DFT results

| Crystal | Symmetry | Case | Theory | Result |
|---|---|---|---|---|
| CSiSnTa | #25 | on the lattice of GeSiCSn | PBE | mean distance to the closest neighbouring atom 2.132 Å; mean Ta-site bond distance (CN = 2) 2.516 Å |
| CN2NbZr2 | #71 | on the lattice of HfZr2CN2 | PBE | mean distance to the closest neighbouring atom 2.296 Å; mean Nb-site bond distance (CN = 6) 2.303 Å |